Simulation summary

Task: estimate the r2SCAN+rVV10 result for hexafluoroacetylacetone (enol) adsorbed on fluorinated bixbyite Y2O3(111), with 3.1 bridging F per nm² (intact molecule, surface coverage 0.52 nm^-2) (remark: at best metastable, as a reacted form is lower in r2SCAN+rVV10).
Answer: largest Δr(C–F) upon adsorption 0.060 Å